DFT results

We ran r2SCAN ΔSCF on tungsten at an interstitial site in 4H-silicon carbide (4H polytype, charge +4, atom: C with 1 W at 1.87 Å and 3 Si at 1.89 to 2.06 Å, 1.9 Å from the defect) (remark: such values missed their lab check) and found that its C 1s core-level shift relative to the same site in the perfect crystal is 2.78 eV, its C 1s core-level binding energy shift relative to the average over C sites in the perfect crystal is 2.75 eV, its initial-state contribution to the C 1s core-level shift relative to the same site in the perfect crystal is 3.40 eV and its final-state term of the C 1s CLS (referenced to the equivalent site in the defect-free bulk) is -0.62 eV. We ran HSE06 on r2SCAN geometries on an O atom (bonded to 2 Ga; to 3 Ga without the defect; 2.06 Å from the defect) at an O vacancy (charge +2; the missing O was bonded to 4 Ga; nearest metals Ga at 2.0 Å, Ga at 2.1 Å, Ga at 2.3 Å, Ga at 2.4 Å and Ga at 3.6 Å) in amorphous oxide of Ga and Zn in the atomic ratio 5:1 (remark: such values missed their lab check; a learned potential made the glass) and found that its ¹⁷O quadrupole coupling C_Q (eQV_zz/h) is -5.94 MHz. We ran r2SCAN with HSE06 band edges on zinc-site calcium in MgZn<sub>7</sub>Se<sub>8</sub> in F-43m (ordered alloy, Wyckoff position 4b, coordinated by 4 Se at an average distance of 2.47 Å) and found that its only stable charge state is 0.00 e. When a Si vacancy near the interface of Al2O3 on 4H-SiC(0001) (5.9 Å into the 4H-SiC from interface 1, the Si face, (0001), of 4H-SiC against Al2O3, at a site bonded to 4 C, Fermi level at the VBM of 4H-SiC, against Si) is calculated with HSE06 hybrid DFT (remark: one site in one model; the defect moves or rebonds away from this site; not checked against measurements), the E<sub>f</sub> (q = +2) is 4.05 eV, the E<sub>f</sub> (q = +1) is 5.42 eV and the E<sub>f</sub> (q = 0) is 7.45 eV. When a Zn atom (bonded to 4 O; 2.38 Å from the defect) at interstitial H (charge +1; as a hydroxyl; nearest metals Zn at 2.3 Å, Zn at 2.4 Å, Zn at 2.4 Å, Ga at 2.6 Å and Zn at 3.1 Å) in amorphous oxide of Ga and Zn in the atomic ratio 1:5 is calculated with r2SCAN meta-GGA (remark: such values missed their lab check; a learned potential made the glass; includes a lasting rearrangement of the glass), the nuclear quadrupole coupling constant C_Q of ⁶⁷Zn is 10.1 MHz and the quadrupolar asymmetry is 0.44. When the fcc Ag(111) / bcc W(110) junction (listed from the bottom up, matched at 14:15 surface cells, strained by up to 1.6%, close-packed rows parallel) is calculated with r2SCAN meta-GGA (remark: this method missed its lab check; an idealized interface), the work of adhesion of W on Ag is 2.66 J/m^2. We ran LC-ωPBE-D3(BJ)/SMD//B3LYP-D4 on the aqueous cleavage of the Si-O bond of Si(OSiH3)3-OH (a cluster model of SiO2) by F⁻ (3 further explicit waters, etchant at 1 mol/L, associative path) (remark: this method missed its lab check) and found that its log10 k (Eyring, per bond, k in s⁻¹, 25 °C, 1 M etchant) is -5.0. We ran r2SCAN meta-GGA on Na solute in HfC (hafnium monocarbide) in Fm-3m (chemical-potential range limited by precipitation of the pure elements or by vacancies forming spontaneously, without other compounds as competing phases) (remark: this method missed its lab check; this route is in doubt) and found that its equilibrium E<sub>a</sub> for Hf-vacancy-assisted diffusion from the ground-state site, Hf-rich is 11.08 eV and its activation energy for Hf-vacancy-mediated diffusion at equilibrium under C-rich conditions, referenced to the most stable site is 9.64 eV. When the platinum-silicon pair (Pt<sub>Si</sub>–Si<sub>i</sub>) in Si (silicon) (μ<sub>tot</sub>(q = +1) = 1 μB, μ<sub>tot</sub>(q = 0) = 0 μB) is calculated with r2SCAN meta-GGA (remark: it has rearranged away from the named sites; one charge would lose its carrier to a band; depends on the cell's size; from an extrapolated curve; such barriers missed their lab check, and real ones can be far lower), the classical hole trapping barrier from configuration-coordinate potential energy curves, defect charge 0 before capture is 0.08 eV. When an O atom (bonded to 3 In and 1 Zn; 2.73 Å from the defect) at an O vacancy holding two H (charge 0; as two H on metals; the missing O was bonded to 3 In and 1 Zn; nearest metals In at 2.0 Å, Zn at 2.3 Å, In at 2.5 Å, In at 2.5 Å and Zn at 2.6 Å) in amorphous InGaZnO_x (In/Ga/Zn molar ratio 2/1/3) is calculated with LAK on r2SCAN geometries (remark: such values missed their lab check; a learned potential made the glass), the ¹⁷O quadrupole coupling C_Q (eQV_zz/h) is -2.60 MHz. When gallium-site iridium in beta-gallium(III) oxide (at the Ga site with 6 O neighbors (average distance 2.00 Å), spin moment 2 μB in the +2 charge state and 1 μB in the +1 charge state) is calculated with HISS + one-dimensional multiphonon theory with HSE06 coupling (remark: the host also self-traps holes; other routes probably dominate; the repulsion is overstated; such values missed their lab check badly, and real capture can be far faster), the hole capture cross section by direct multiphonon emission at 300 K for the defect in charge state +1 is 2.9e-23 cm². We ran r2SCAN+rVV10 on the etch step (*NH)2(*O)Si(OH) + H2O(g) + H2O(g) → (*NH)(*O)Si(OH)2 + *NH2 + H2O(g) (H2O breaking the Si-N back bond, with a second H2O as the proton's relay) on amorphous Si2N2O with 1.7 NH2, 3.4 OH and 3.4 NH per nm² (at the Si that starts bonded to O at 1.62, O at 1.66, N at 1.70 and N at 1.73 Å, whose 1.73 Å bond breaks, 1.18 nm² cell) (remark: its edge-sharing tetrahedra may be unusually reactive; one patch of a glass that a learned potential made; one site of one small amorphous model; the surface is metastable, as it has a lower form) and found that its highest occupied eigenvalue of the reacted slab, referenced to the vacuum level, with no gas-phase products present is -5.68 eV, its E<sub>LUMO</sub> of the reacted slab (E<sub>vac</sub> = 0, any gas product removed) is -1.20 eV and its dipole moment change Δμ<sub>z</sub> per cell (z pointing out of the surface, after minus before the step, any volatile product removed) is -0.06 e Å. When a single Nb adatom at a type-A step edge (square microfacet) of Co(0001) is calculated with transition-state theory on r2SCAN+rVV10 with RPBE's prefactor (remark: this method missed its lab check on barriers), the terrace hopping rate per path at 25 °C is 6.8e+08 s⁻¹, the terrace hopping rate per path at 100 °C is 3.6e+09 s⁻¹, the terrace hopping rate per path at 250 °C is 2.4e+10 s⁻¹ and the terrace hopping rate per path at 400 °C is 6.7e+10 s⁻¹. We ran HSE06 hybrid DFT on the germanium-germanium pair (Ge<sub>Zr</sub>–Ge<sub>Zr</sub>) in monoclinic zirconium dioxide (charge -1, spin 1/2, about C1 symmetry, nucleus: Ge with 5 O at 1.85 to 1.97 Å, part of the defect, 4.15 Å from the atom with the most spin) (remark: this charge is never the stable one; the isotropic part lacks core polarization) and found that its a<sub>iso</sub>(⁷³Ge) is -2.66 MHz and its uniaxial part (A∥ − A<sub>iso</sub>)/2 of the Ge-73 hyperfine tensor is -0.07 MHz. When an O atom (bonded to 3 In and 1 Zn; 3.70 Å from the defect) at an O vacancy with one H 2.7 Å away (charge -1; as H on metal; the missing O was bonded to 1 In, 1 Ga and 1 Zn; the metals nearest to the vacant site are Zn at 1.8 Å, In at 1.8 Å, In at 2.8 Å, In at 2.9 Å and Ga at 3.1 Å) in amorphous InGaZnO_x (In/Ga/Zn molar ratio 4/2/3) is calculated with r2SCAN meta-GGA (remark: such values missed their lab check; a learned potential made the glass; metals trap two of the electrons, and in HSE06 such forms are almost never as stable as charge +1), the ¹⁷O quadrupole coupling C_Q (eQV_zz/h) is 2.14 MHz and the quadrupolar asymmetry is 0.69. We ran PBEsol on rescaled r2SCAN geometries on cleavage along the (110) plane of NiGa in Pm-3m (cleavage across an interplanar gap of 2.03 Å, exposing Ni and Ga atoms on each side) (remark: not checked against measurements) and found that its Griffith work of fracture after relaxation in a 1×1 in-plane cell (both fracture surfaces together) is 2.57 J/m^2, its rigid W<sub>sep</sub> (both faces together, unrelaxed) is 2.85 J/m^2 and its maximum traction under rigid separation (estimated at the r2SCAN peak-traction opening) is 20.7 GPa.